DFT-PBEsol predicts that a neutral Ru-on-Fe antisite in RuFeP4 (space group P2/m) (24-atom cell, from the pure elements) has a formation energy of 0.04 eV.
DFT-HSE06 gives In4Hf3O12 (space group P1) an onset energy of strong light absorption (abs. coeff. 10/μm) of 5.367 eV, a 589 nm reflectivity of 11.32 %, an index of refraction at 589 nm of 2.014, a k at 589 nm of 0.000, an index of refraction at 193 nm of 2.527 and a k at 193 nm of 0.486.